Rb2CoAuO4 (space group Amm2) was studied in r2SCAN+U, where its quadrupole coupling size (Au) equals 279 MHz and its highest NQR line (Au) equals 155 MHz.

Within DFT (r2SCAN), La3Mg3PtAu2 (space group No. 189) is found to have a quadrupole coupling size (Au) of 379 MHz and a highest NQR line (Au) of 189 MHz.

Nd2MgIrO6 (space group P21/c) was studied in DFT (r2SCAN), where its quadrupole coupling size (Ir) equals 575 MHz and its highest NQR line (Ir) equals 289 MHz.

Within DFT (r2SCAN), LaAuGa (space group No. 12) is found to have a quadrupole coupling size (Au) of 416 MHz and a highest NQR line (Au) of 215 MHz.

Within DFT (r2SCAN), Ba2Pt4Zn3Ga (space group No. 115) is found to have a quadrupole coupling size (Ga) of 0.168 MHz and a highest NQR line (Ga) of 0.084 MHz.

Within DFT (r2SCAN), Ca2Ir2P (space group No. 15) is found to have a quadrupole coupling size (Ir) of 745 MHz and a highest NQR line (Ir) of 419 MHz.

C10H8Br2HgN2S2 (space group No. 15) was studied in r2SCAN+rVV10, where its quadrupole coupling size (Hg) equals 267 MHz and its highest NQR line (Hg) equals 134 MHz.

Within DFT (r2SCAN), CaIr2O6 (space group P-31m) is found to have a quadrupole coupling size (Ir) of 129 MHz and a highest NQR line (Ir) of 66.9 MHz.

Within DFT (r2SCAN), SrAu2In (space group No. 166) is found to have a quadrupole coupling size (Au) of 288 MHz and a highest NQR line (Au) of 144 MHz.

Within DFT (r2SCAN), HfIr2Pd (space group P4/mmm) is found to have a quadrupole coupling size (Ir) of 162 MHz and a highest NQR line (Ir) of 82.8 MHz.

Within r2SCAN+rVV10, Li3Sr2HgSb4 (space group No. 115) is found to have a quadrupole coupling size (Hg) of 10.2 MHz and a highest NQR line (Hg) of 5.09 MHz.

Within DFT (r2SCAN), La3IrAl3Ge2 (space group No. 189) is found to have a quadrupole coupling size (Ir) of 16.3 MHz and a highest NQR line (Ir) of 8.17 MHz.

Within DFT (r2SCAN), Sr2IrCuN (space group P4/mmm) is found to have a quadrupole coupling size (Ir) of 1101 MHz and a highest NQR line (Ir) of 551 MHz.

Within DFT (r2SCAN), La2Au2Ga (space group P4/mbm) is found to have a quadrupole coupling size (Au) of 337 MHz and a highest NQR line (Au) of 169 MHz.

Within DFT (r2SCAN), La2Pd6AuB (space group C2/m) is found to have a quadrupole coupling size (Au) of 525 MHz and a highest NQR line (Au) of 264 MHz.

Within DFT (r2SCAN), Ta6NbIr (space group No. 65) is found to have a quadrupole coupling size (Ir) of 40.8 MHz and a highest NQR line (Ir) of 20.9 MHz.

Within r2SCAN+U, NiAuF5 (space group No. 15) is found to have a quadrupole coupling size (Au) of 360 MHz and a highest NQR line (Au) of 186 MHz.

TiPd4Au (space group No. 67) was studied in DFT (r2SCAN), where its quadrupole coupling size (Au) equals 228 MHz and its highest NQR line (Au) equals 119 MHz.

Within r2SCAN+rVV10, Sr2Au2BiP (space group No. 187) is found to have a quadrupole coupling size (Bi) of 374 MHz and a highest NQR line (Bi) of 62.3 MHz.

BiIrO4 (space group C2/c) was studied in DFT (r2SCAN), where its quadrupole coupling size (Ir) equals 331 MHz and its highest NQR line (Ir) equals 174 MHz.

Within r2SCAN+rVV10, KAu3S2 (space group No. 164) is found to have a quadrupole coupling size (Au) of 550 MHz and a highest NQR line (Au) of 276 MHz.

Within DFT (r2SCAN), Ca2AuZn3Al4 (space group P-4m2) is found to have a quadrupole coupling size (Au) of 113 MHz and a highest NQR line (Au) of 56.4 MHz.

Within r2SCAN+rVV10, BaAu4SnSb2 (space group No. 123) is found to have a quadrupole coupling size (Au) of 169 MHz and a highest NQR line (Au) of 95.4 MHz.

Sc3Au2Hg3 (space group No. 189) was studied in DFT (r2SCAN), where its quadrupole coupling size (Au) equals 138 MHz, its highest NQR line (Au) equals 68.9 MHz, its field gradient Vzz (Hg) equals -22.9 ×10²¹ V/m², its field gradient's asymmetry (Hg) equals 0.97, its quadrupole coupling size (Hg) equals 214 MHz and its highest NQR line (Hg) equals 123 MHz.